compound	system	method	remark	vibrational frequency in the harmonic approximation [cm^-1]
α-cristobalite SiO2(101) with 4.9 single silanols per nm²	band of the wag of CH2 bonded to C and O (the higher in wavenumber of 2 such; one mode per cell) at the reacting site after the step O-HfCl3* + glycol → O-HfCl2(OCH2CH2OH)* + HCl (earlier: HfCl4 binds at O-H and loses Cl as HCl), 1.6 nm² cell	rev-vdW-DF2	such values missed their lab check in r2SCAN+rVV10; the product may have lower forms	1375